DFT results

[r2SCAN+rVV10] CdGa4As4S (R3m), (11-20) surface: ionization energy = 5.35 eV